Calculated properties

Tl3InMo2O8 (space group C2)
functional: r2SCAN+rVV10
formation energy: -1.65 eV per atom

Li3As (lithium arsenide) (space group P6_3/mmc)
functional: r2SCAN
formation energy: -0.82 eV per atom
experiment: formation enthalpy = -340 kJ/mol